At the rev-vdW-DF2 level, the band of the antisymmetric C-H stretch of CH3 bonded to C (2 modes per cell) at the reacting site after the step O-H* + Si(nPr)Cl3 → O-Si(nPr)Cl2* + HCl on amorphous SiO₂ surface model (OH coverage = 4.1 nm⁻²) (1.5 nm² surface cell) (remark: such values missed their lab check in r2SCAN+rVV10; one small patch, and a learned potential made the glass; the product may have lower forms) shows an intensity-weighted average harmonic wavenumber of 3011 cm⁻¹.